F migration along the Σ9 (114)[1-10] symmetrical tilt grain boundary in fcc Rh / RPBE (remark: the same calculation in r2SCAN missed its lab check) / ΔE for moving the solute from its most stable bulk Rh site to the segregation site (negative = downhill) -0.77 eV